Computed values

Within transition-state theory on ωB97M-V//r2SCAN+rVV10, the reaction Ru(tmm)(CO)3 → Ru(tmm)(CO)2* + CO (Ru(tmm)(CO)3 = tricarbonyl(trimethylenemethane)ruthenium) at a full inhibitor layer of bis(dimethylamino)dimethylsilane (bound by SiMe2(NMe2)2 + H* → SiC4H12N* + C2H7N; 2.0 per nm²), less one molecule per cell, on beta-Si3N4 (0001) with 6.0 OH and 6.0 NH groups per nm² (at a gas pressure of 10 Pa, in a 1.50 nm² simulation cell) (remark: not checked against measurements; the reference layer relaxed to a lower form; the slab has a lower form; with estimated vibrations) is found to have a log10 of the net rate per site in s⁻¹ at 150 °C, ignoring competing reactions of -10.2, a log10 of the net rate per site in s⁻¹ at 250 °C, ignoring competing reactions of -8.2 and a log10 of the net rate per site in s⁻¹ at 350 °C, ignoring competing reactions of -6.9.

The reaction [C2F3O2]* + HfCl4 → Cl* + [C2F3O2]HfCl3 at a full inhibitor layer of CF3COOH (bound by CF3COOH + OH* → C2O2F3* + H2O; 3.4 per nm²) on amorphous SiO2 with 4.1 OH per nm² (1.45 nm² cell, gas at 10 Pa) was studied in transition-state theory on ωB97M-V//r2SCAN+rVV10 (remark: not checked against measurements; an unconfirmed saddle; one patch of a glass that a learned potential made; the slab has a lower form; with estimated vibrations), where its log10 of the net rate per site in s⁻¹ at 150 °C, ignoring competing reactions equals -7.6, its log10 of the net rate per site in s⁻¹ at 250 °C, ignoring competing reactions equals -6.3 and its log10 of the net rate per site in s⁻¹ at 350 °C, ignoring competing reactions equals -5.4.

The reaction O-H* + Ru(EtCp)2 → O-Ru(EtCp)* + EtCpH (Ru(EtCp)2 = bis(ethylcyclopentadienyl)ruthenium) at a full inhibitor layer of (dimethylamino)trimethylsilane (bound by SiMe3(NMe2) + H* → SiC3H9* + C2H7N; 2.5 per nm²), less one molecule per cell, on a-HfO2 with a surface OH coverage of 6.7 per nm² (at a gas pressure of 10 Pa, in a 1.19 nm² simulation cell) was studied in transition-state theory on r2SCAN+rVV10 (remark: not checked against measurements; from a constrained structure, not a true saddle; one patch of a glass that a learned potential made; with estimated vibrations), where its log10 of the net rate per site in s⁻¹ at 150 °C, ignoring competing reactions equals -18.4, its log10 of the net rate per site in s⁻¹ at 250 °C, ignoring competing reactions equals -15.3 and its log10 of the net rate per site in s⁻¹ at 350 °C, ignoring competing reactions equals -13.1.

The reaction MoO2Cl2 → MoO2Cl2* (between the inhibitors) at a full inhibitor layer of butanethiol (bound by BuSH → C4H9S* + ½ H2; 5.7 per nm²), less one molecule per cell, on clean (0001) facet of Ru (at a gas pressure of 10 Pa, in a 1.57 nm² simulation cell) was studied in transition-state theory on optB88-vdW//r2SCAN+rVV10 (remark: not checked against measurements; from a constrained structure, not a true saddle; the adsorbed precursor is ionized, so this holds only at about one per cell; the top may be a constrained point on the way into the layer; with estimated vibrations), where its log10 of the net rate per site in s⁻¹ at 250 °C, ignoring competing reactions equals 3.3, its log10 of the net rate per site in s⁻¹ at 400 °C, ignoring competing reactions equals 2.5 and its log10 of the net rate per site in s⁻¹ at 550 °C, ignoring competing reactions equals 1.7.